PET-OMat-S (machine-learned potential) gives Nb2NiSb [P21/m, monoclinic] a polycrystalline shear modulus in the Voigt-Reuss-Hill approximation of 45.94 GPa, a Young's modulus (Voigt–Reuss–Hill average) of 125.8 GPa, a ν_H of 0.369, a longitudinal sound velocity v_l (polycrystalline) of 5.049 km s⁻¹, a polycrystalline transverse sound velocity of 2.300 km s⁻¹ and a θ_D from elastic constants of 297.2 K.
DFT (PBEsol) gives CaGaSn [P63/mmc, hexagonal] a N(E) within ~0.4 eV of E_F of 0.182 states/eV per atom.
PET-OMat-S (machine-learned potential) predicts that SrZnBiH [P3m1, trigonal] has a polycrystalline shear modulus in the Voigt-Reuss-Hill approximation of 23.56 GPa, a Young's modulus (Voigt–Reuss–Hill average) of 58.71 GPa, an elastic tensor component C11 of 84.97 GPa, an elastic tensor component C12 of 29.50 GPa, an elastic tensor component C13 of 19.69 GPa and an elastic tensor component C33 of 52.06 GPa.
r2SCAN meta-GGA predicts that MoZrW2C4 [P2/m] has a ρ of 11.46 g/cm3, a mean nearest-neighbour distance of 2.190 Å, an a-axis lattice constant of 5.419 Å, a lattice parameter b of 3.138 Å, a c-axis lattice parameter of 5.448 Å and an angle between the a and c axes of the conventional cell of 109.5 degrees.
HSE06 hybrid DFT predicts that Au2CdSiS3Te [Cm] has a computed smallest direct gap of 1.371 eV.
r²SCAN+D3(BJ) gives BiAlCl6 [R-3, rhombohedral] (remark: doubtful: it includes the strain energy of another functional's geometry) a formation energy from the elements of -1.46 eV atom⁻¹.
HSE06 hybrid DFT gives Sc4Pd3 [R-3m] a bulk modulus B_0 of 95 GPa.
HSE06+D3(BJ) gives C6H2Br2N2O [P212121, orthorhombic] (at 2 GPa) a computed E_g of 2.60 eV.
rVV10 gives C6H10O3 [P32] (at 2 GPa) a computed E_g of 4.28 eV.
r2SCAN meta-GGA gives Ca2MgAg4Al3 [P-4m2, tetragonal] an average volume per atom of 21.3 A^3/atom.
MACE-MPA-0 (machine-learned potential) predicts that CsTlTaCl6 [P3m1, trigonal] (+1.5% biaxial strain in the (0001) plane) (remark: doubtful: it relaxed to a cell whose proportions differ from the given one's by over 8%) has an average volume per atom of 34.1 A^3/atom.
optPBE-vdW gives Ba3Ag2P4 [C2/m, monoclinic] a formation energy from the elements of -0.77 eV atom⁻¹.
DFT-LDA gives Bi2FeAlO6 [P4/mmm] a magnetic moment of 0.18 μ_B/atom.
r2SCAN meta-GGA predicts that CoCuAl5 [R3m, rhombohedral] has an average volume per atom of 14.1 A^3/atom.
r²SCAN+D3(BJ) gives H2VO3 [C2/c, monoclinic] (spins ferromagnetic) (remark: doubtful) a lattice parameter b of 3.820 Å and a mean nearest-neighbour distance of 1.217 Å.
AM05 predicts that Sn2GeSe3 [C2/c, monoclinic] (remark: doubtful: it includes the strain energy of another functional's geometry) has a formation energy from the elements of -0.39 eV atom⁻¹.